With r²SCAN+rVV10, we obtain for the (102) surface of RbKLa2S4 [Pnma] a surface energy σ of 0.60 J m⁻².